Computed values

According to r2SCAN, the 193Ir Mössbauer spectrum of Sc2WIr5B2 (P4/mbm) has a site-averaged isomer shift δIS (rel. to Ir metal) of 0.58 mm/s.
According to r2SCAN, the Mössbauer signal from 193Ir nuclei in Ir₉ScTi₂ (P4/mmm) has a site-averaged isomer shift δIS (rel. to Ir metal) of 0.72 mm/s.
At the r2SCAN level, the Mössbauer signal from 193Ir nuclei in AlGa₅Ir₆ (Immm) shows a site-averaged isomer shift δIS (rel. to Ir metal) of -1.18 mm/s.
According to r2SCAN, the 193Ir Mössbauer spectrum of HfIr6Zn5 (Cmmm) has a site-averaged isomer shift δIS (rel. to Ir metal) of -0.79 mm/s.
At the r2SCAN level, the Mössbauer signal from 193Ir nuclei in ordered Ta₀.₅Nb₀.₅Ir₃ (P4/mmm) shows a site-averaged isomer shift δIS (rel. to Ir metal) of 0.52 mm/s.
At the r2SCAN level, the Mössbauer signal from 193Ir nuclei in Ca₁₅Ir₄NiO₂₄ (P2) shows a site-averaged isomer shift δIS (rel. to Ir metal) of -0.73 mm/s.
At the r2SCAN level, the Mössbauer signal from 193Ir nuclei in Ir₃PdSn₄Sr₂ (P4̄m2) shows a site-averaged isomer shift δIS (rel. to Ir metal) of 0.17 mm/s.
According to r2SCAN, the Mössbauer signal from 193Ir nuclei in Ge₂Ir₂Th (P4/nmm) has a site-averaged isomer shift δIS (rel. to Ir metal) of 0.07 mm/s.